rev-vdW-DF2 on r²SCAN+rVV10 geometries gives one H2 molecule in amorphous Si4O5N2 (at one cell's bottleneck, in a ring of 6 Si, 1 N and 5 O atoms, centred 2.11 Å from the nearest atom of the undisturbed glass, closest contact H to O 2.17 Å) (remark: not checked against measurements; a learned potential made the glass) an activation energy for permeation, from the gas phase to the top of the easiest path through the glass of 0.61 eV and an energy barrier for diffusion along the easiest path through the glass (highest point minus lowest-energy site) of 0.76 eV. r²SCAN on r²SCAN+rVV10 geometries predicts that one N2 molecule in phosphosilicate glass with one P to eight Si (modelled as Si32P4O74) (at one cell's bottleneck, in a ring of 6 Si, 1 P and 7 O atoms, centred 1.99 Å from the nearest atom of the undisturbed glass, closest contact N to O 2.55 Å) (remark: not checked against measurements; the glass is a bond-switching model) has an activation energy for permeation, from the gas phase to the top of the easiest path through the glass of 1.44 eV and an energy barrier for diffusion along the easiest path through the glass (highest point minus lowest-energy site) of 1.48 eV. PBE0-D3(BJ) on r²SCAN+rVV10 geometries gives one H2 molecule in bond-switching model of amorphous SiO2 at normal density (remark: the same calculation in r2SCAN+rVV10 missed its lab check on average over such films; the glass is a bond-switching model; in some cells what the saddle joins is unconfirmed) an energy barrier for permeation from the gas phase to the highest saddle point on the most favourable path through the glass, median across 5 simulation cells of 0.15 eV and a median diffusion activation energy E_D (5 cells, maximum along the most favourable pathway through the glass, measured from the most stable site) of 0.31 eV. PBE0-D3(BJ) on r²SCAN+rVV10 geometries gives one Kr atom in OSG network (SiCOH) of composition Si27C18O45H54 with 1.5 silicon atoms per CH3 group (remark: not checked against measurements; the glass is a bond-switching model; in some cells one of the path's saddles is unconfirmed, so the barrier may be too low) an energy barrier for permeation from the gas phase to the highest saddle point on the most favourable path through the glass, median across 5 simulation cells of 0.27 eV and a median diffusion activation energy E_D (5 cells, maximum along the most favourable pathway through the glass, measured from the most stable site) of 0.52 eV.